Simulation summary

Ta3N5 (Cmcm), interstitial O by HSE06 => d_min(O–N), q = 0 1.50 Å, d_min(O–Ta), q = -2 1.95 Å
InAl7N8 (No. 8), O interstitial (O_i), an ordered alloy by r2SCAN => d_min(O–N), q = +1 1.39 Å, d_min(O–N), q = 0 1.49 Å, d_min(O–Al), q = -2 1.79 Å